Calculated properties

GGA-PBEsol run on cubic LaZn (space group Pm-3m, #221) finished: density = 6.756 g cm⁻³, average nearest-neighbor distance ⟨dNN⟩ = 3.195 Å, length of lattice vector a = 3.689 Å, average distance from the La site to its 8 nearest neighbors = 3.195 Å; vs measured: a = 3.76 Å (B2)
rev-vdW-DF2 run on trigonal V2Si3C3Sn2 (space group P3m1, #156) finished: formation enthalpy = 0.47 eV/atom
PW91 run on TaVSe2S2, sheet, on the lattice of TaSnSe2S2 finished: calculated VBM–CBM gap = 0.00 eV
r2SCAN+SOC run on orthorhombic IrPtSi2 (space group Pmn21, #31) finished: calculated VBM–CBM gap = 0.00 eV